Calculated properties

[r2SCAN+rVV10] BaScSb (space group I4/mmm): λ_dip (reflectance) = 740 nm, reflectance at the local minimum of the reflection spectrum = 28 %
[r2SCAN+U] AlVSbO6 (space group P4_2nm): electron mass m* in the basal (ab) plane = 3.6 m_e, effective mass of electrons along the crystallographic c axis = 19 m_e
[DFT-r2SCAN] VCoCuAl (space group F-43m): ε2^inter(0.5 eV) = 51, ε2^inter(0.75 eV) = 54, ε2^inter(1 eV) = 55, ε2^inter(1.25 eV) = 37, ε2^inter(1.5 eV) = 27, ε2^inter(2 eV) = 17
[r2SCAN+U] Ra2Cu3O4Cl2 (space group I4/mmm): nearest-neighbour Cu–O distance = 1.93 Å, nearest-neighbour Ra–O distance = 2.85 Å, nearest-neighbour Ra–Cl distance = 3.25 Å
[r2SCAN shifted to the HSE06 gap] Ac3ScP2N6 (space group P-3m1): ordinary refractive index at 589 nm = 2.98, refractive index at 589 nm for light polarized along c = 2.95
[r2SCAN+rVV10] CsLuP2Se7 (space group C2): Lu NQCC (absolute value) = 398 MHz, highest zero-field quadrupole resonance frequency of the Lu nuclei = 77.4 MHz, principal component of the electric field gradient at the phosphorus site = 2.59 ×10²¹ V/m², EFG asymmetry (P) = 0.12
[DFT-r2SCAN] Ca2MgPt2Ga3 (space group Cm): spectral width of the indefinite-permittivity range = 0.00 eV, average interband ε₂ between 800 and 2500 nm = 36
[DFT-r2SCAN] SrB2S4 (space group P2_1/c): single-crystal elastic constant C11 = 84.8 GPa, single-crystal elastic constant C12 = 34.3 GPa, single-crystal elastic constant C13 = 31.0 GPa, single-crystal elastic constant C22 = 111 GPa, single-crystal elastic constant C23 = 30.8 GPa, single-crystal elastic constant C33 = 92.6 GPa